Simulation summary

Formula, Space group, System, Method, Remark, Result
clean (101)-oriented anatase-type TiO₂ surface, -, "N atom (bonded to 2 C and Si) of intact adsorbed SiH3(NiPr2), adsorbed at a surface density of 0.86 × 10¹⁴ per cm²", r2SCAN ΔSCF on r2SCAN+rVV10 geometries, "its lab check passed, but had no case like this", "core-level N 1s binding energy (from the vacuum level of the adsorbate-free surface, calibrated to one measured line) 403.50 eV"
iridium, "Fm3̄m, #225", "vacancy-mediated migration of Bi, replacing iridium, with an iridium-site vacancy as its partner", DFT-r2SCAN, this method missed its lab check on differences between solutes, activation energy of diffusion with equilibrium vacancies 3.47 eV; activation energy of diffusion at a fixed vacancy concentration 1.82 eV
Gd_Hf–V_O pair at the 180° (100) DW in polar o-phase HfO₂ (Pca2_1), -, "tetragonal component reversed, polar layers kept in register, charge +1, sites (0, 0, 0) and (0.25, -0.25, 0.25) in fractional coordinates of the non-polar parent cell, O site coordination 3, 51 Å² of wall for each defect, switching path with O crossing the cation plane", r2SCAN+rVV10, not checked against measurements, barrier for the same area of wall without the defect 0.097 eV
alpha-alumina, -, "defect pair of Al-site Ca and Al-site Zr, lowest-energy configuration for each charge state", DD-r2SCAN, not checked against measurements, "relaxation volume (charge -1, Fermi level at the valence band top) 25.1 Å³; relaxation volume (charge -1, Fermi level at the conduction band bottom) 17.1 Å³"
cubic yttrium oxide, -, "Y-site Bi, lowest-energy configuration for each charge state", DFT-HSE06, its two charges lie on unlike sites or axes; not checked against measurements, transition level above valence band (0/-2) 4.65 eV; pressure coefficient of the transition level's height above the valence band (0/-2) 36 meV/GPa; pressure coefficient of the transition level's depth below the conduction band (0/-2) -8 meV/GPa
a single Zn adatom on W(100), -, -, transition-state theory on r2SCAN+rVV10, this method missed its lab check on barriers; the slab's magnetism may be an artefact, rate per path of hopping in the easiest direction (25 °C) 0.20 s⁻¹; rate per path of hopping in the easiest direction (100 °C) 98 s⁻¹; rate per path of hopping in the easiest direction (250 °C) 110000 s⁻¹; rate per path of hopping in the easiest direction (400 °C) 5.7e+06 s⁻¹
"amorphous Si₂N₂O slab with 1.7 NH₂/nm², 3.4 OH/nm² and 3.4 NH/nm² on its surface", -, "surface O atom (bonded to H and Si, and to Hf of the adsorbate; donating an H bond to O; 1.1 Å below the adsorbate-free surface's top heavy atom) beside intact adsorbed Hf(NMe2)4, adsorbed at a surface density of 0.85 × 10¹⁴ per cm²", r2SCAN on r2SCAN+rVV10 geometries, "one small patch, and a learned potential made the glass; the surface is metastable, as it has a lower form", "Bader charge of O (ground state) -1.48 e; Bader charge of O (with the core hole, counting its charge) -1.09 e"
diamond (carbon), -, "W on a lattice site, total magnetic moment 0 μB for q = -2 and 1 μB for q = -3", DFT-HSE06, an unsure charge correction; such energies were too low in their lab check, vertical photoionization energy (electron release from charge -3) 0.45 eV; vertical emission energy if radiative (hole capture at charge -3) 4.84 eV